According to r2SCAN, cubic CuFCl (space group F-43m) has a density of electronic states g(E) within roughly 0.2 eV on either side of the Fermi level of 1.361 states/eV per atom, an avg. Fermi velocity vF of 0.843 10⁵ m/s, a spin polarization near the Fermi level of -99.99 % and a largest atomic spin magnetic moment of 0.585 μ_B.

At the LDA level, TaNbAsP (space group Imm2) (at 7.5 GPa) shows a density of electronic states g(E) within roughly 0.2 eV on either side of the Fermi level of 0.152 states/eV per atom.

At the LDA level, B2 BeNi shows a density of electronic states g(E) within roughly 0.2 eV on either side of the Fermi level of 0.452 states/eV per atom and an avg. Fermi velocity vF of 4.329 10⁵ m/s.

At the PBEsol level, tetragonal Cu3MnNi4 (space group I4/mmm) (+1.5% biaxial strain parallel to (001)) shows a density of electronic states g(E) within roughly 0.2 eV on either side of the Fermi level of 0.961 states/eV per atom, a spin polarization near the Fermi level of -26.06 % and a largest atomic spin magnetic moment of 3.259 μ_B.

According to RPBE, tetragonal NbZrN2 (space group P4/mmm) has a density of electronic states g(E) within roughly 0.2 eV on either side of the Fermi level of 0.454 states/eV per atom and an avg. Fermi velocity vF of 8.314 10⁵ m/s.

According to PBE+D3(BJ), trigonal SnWS3Se (space group P3m1) (-1% biaxial strain parallel to (0001)) has a density of electronic states g(E) within roughly 0.2 eV on either side of the Fermi level of 0.284 states/eV per atom, an E(ε) − E(0) of 2.424 meV per atom and a half-trace of the in-plane stress tensor (compression negative) of -1.928 GPa.

At the PBE+D3(BJ) level, trigonal SnSeTe (space group P3m1) shows a density of electronic states g(E) within roughly 0.2 eV on either side of the Fermi level of 0.513 states/eV per atom and an avg. Fermi velocity vF of 7.026 10⁵ m/s.

According to LDA, Hg2AsF (space group R3m) has a density of electronic states g(E) within roughly 0.2 eV on either side of the Fermi level of 0.205 states/eV per atom.

At the r2SCAN level, TiNbC2 (space group P4/mmm) (+4.5% biaxial strain in the (001) plane, other dimensions held) shows a density of electronic states g(E) within roughly 0.2 eV on either side of the Fermi level of 0.335 states/eV per atom and an avg. Fermi velocity vF of 6.404 10⁵ m/s.

According to LDA, tetragonal Co6TaTi (space group P4/mmm) (+4.5% biaxial strain parallel to (100)) has a density of electronic states g(E) within roughly 0.2 eV on either side of the Fermi level of 1.347 states/eV per atom, a spin polarization near the Fermi level of -39.82 % and a largest atomic spin magnetic moment of 0.922 μ_B.

At the PBE+D3(BJ) level, hexagonal WZrS4 (space group P-6m2) (remark: doubtful) shows a density of electronic states g(E) within roughly 0.2 eV on either side of the Fermi level of 0.180 states/eV per atom.

At the rev-vdW-DF2 level, tetragonal MoReO6 (space group P4/mmm) (-1% uniaxial strain parallel to [100]) shows a density of electronic states g(E) within roughly 0.2 eV on either side of the Fermi level of 0.155 states/eV per atom.

According to PBEsol, SnGe2 (space group C2/m) (+1% biaxial strain in the (001) plane) has a density of electronic states g(E) within roughly 0.2 eV on either side of the Fermi level of 0.055 states/eV per atom, an E(ε) − E(0) of 1.640 meV per atom and a half-trace of the in-plane stress tensor (compression negative) of 1.040 GPa.

According to r2SCAN, rhombohedral NbVCN (space group R3m) (-0.8% biaxial strain parallel to (0001)) has a density of electronic states g(E) within roughly 0.2 eV on either side of the Fermi level of 0.407 states/eV per atom, an avg. Fermi velocity vF of 4.783 10⁵ m/s, an E(ε) − E(0) of 2.512 meV per atom and a half-trace of the in-plane stress tensor (compression negative) of -4.955 GPa.

At the r2SCAN level, CuZr (space group Pm-3m) shows a density of electronic states g(E) within roughly 0.2 eV on either side of the Fermi level of 1.349 states/eV per atom and an avg. Fermi velocity vF of 3.010 10⁵ m/s.

At the r2SCAN level, cubic V2Ti (space group Fd-3m) shows a density of electronic states g(E) within roughly 0.2 eV on either side of the Fermi level of 2.714 states/eV per atom.

According to PBEsol, IrPd2Au3 (space group C2/m) (-2.4% biaxial strain in the (100) plane) has a density of electronic states g(E) within roughly 0.2 eV on either side of the Fermi level of 0.854 states/eV per atom, an E(ε) − E(0) of 15.16 meV per atom and a half-trace of the in-plane stress tensor (compression negative) of -6.125 GPa.

At the PBE level, rhombohedral V2Cr2TaN5 (space group R3m) (pressurized to 4 GPa) (remark: doubtful) shows a density of electronic states g(E) within roughly 0.2 eV on either side of the Fermi level of 0.642 states/eV per atom, a spin polarization near the Fermi level of -6.56 % and a largest atomic spin magnetic moment of 2.508 μ_B.

According to PBEsol, orthorhombic SnSi2CGe2 (space group Imm2) (+1.2% biaxial strain parallel to (001)) has a density of electronic states g(E) within roughly 0.2 eV on either side of the Fermi level of 0.231 states/eV per atom, an E(ε) − E(0) of 2.129 meV per atom and a half-trace of the in-plane stress tensor (compression negative) of 1.554 GPa.

At the r2SCAN level, orthorhombic WTaCN (space group Pmm2) (-1.5% uniaxial strain parallel to [001]) shows a density of electronic states g(E) within roughly 0.2 eV on either side of the Fermi level of 0.074 states/eV per atom.

According to PBE, tetragonal LaLi3 (space group P4/mmm) has a density of electronic states g(E) within roughly 0.2 eV on either side of the Fermi level of 1.596 states/eV per atom, an avg. Fermi velocity vF of 1.779 10⁵ m/s and a ΔE relative to Fm-3m of 78.65 meV per atom.

According to r2SCAN, rhombohedral NbHfCN (space group R3m) has a density of electronic states g(E) within roughly 0.2 eV on either side of the Fermi level of 0.325 states/eV per atom and an avg. Fermi velocity vF of 6.773 10⁵ m/s.

At the LDA level, PbNi2O3 (space group Cmmm) (on the lattice of PbPd2O3) shows a density of electronic states g(E) within roughly 0.2 eV on either side of the Fermi level of 0.875 states/eV per atom, a spin polarization near the Fermi level of -57.51 % and a largest atomic spin magnetic moment of 0.647 μ_B.

According to r2SCAN, tetragonal Co2Fe2N (space group P4/mmm) (-0.8% biaxial strain parallel to (001)) has a density of electronic states g(E) within roughly 0.2 eV on either side of the Fermi level of 0.735 states/eV per atom, a spin polarization near the Fermi level of -71.16 % and a largest atomic spin magnetic moment of 2.730 μ_B.